| formula | case | theory | remark | result |
|---|---|---|---|---|
| clean Si(100) surface in the p(2×2) buckled-dimer reconstruction | etch step NF3(g) → F (on 1 Si) + NF2 (on 1 Si) (NF3 breaking its N-F bond), lateral cell area of 1.18 nm² | transition-state theory on r2SCAN+rVV10 | not checked against measurements | log10 of the pseudo-first-order rate constant in s⁻¹ per free site, from the gas at 1 Torr and 25 °C 3.9; log10 of the pseudo-first-order rate constant in s⁻¹ per free site, from the gas at 1 Torr and 250 °C 3.0; log10 of the pseudo-first-order rate constant in s⁻¹ per free site, from the gas at 1 Torr and 600 °C 2.7; lg(k/s⁻¹) at 25 °C, reactant already adsorbed 10.8; lg(k/s⁻¹) at 250 °C, reactant already adsorbed 11.6; lg(k/s⁻¹) at 600 °C, reactant already adsorbed 12.0 |
| amorphous SiO2 with 4.1 F per nm² | etch step (*O)SiF3 + FNO(g) → *ONO + SiF4(g) (FNO breaking the last Si-O back bond; once the site has reacted with 1 HF), at the Si that starts bonded to F at 1.56, F at 1.57, F at 1.57 and O at 1.61 Å, whose 1.61 Å bond breaks, 1.45 nm² cell | transition-state theory on rev-vdW-DF2//r2SCAN+rVV10 | r2SCAN+rVV10 missed its lab check on barriers; a lower path may exist; one patch of a glass that a learned potential made; one site of one small amorphous model; the surface is metastable, as it has a lower form | common logarithm of the rate in s⁻¹ per empty site for crossing the barrier from the gas at 1 Torr and 25 °C -5.4; common logarithm of the rate in s⁻¹ per empty site for crossing the barrier from the gas at 1 Torr and 250 °C -2.9; common logarithm of the rate in s⁻¹ per empty site for crossing the barrier from the gas at 1 Torr and 600 °C -1.3; log10 of the rate constant in s⁻¹ for passage from the adsorbed state through the TS at 25 °C 2.7; log10 of the rate constant in s⁻¹ for passage from the adsorbed state through the TS at 250 °C 5.9 |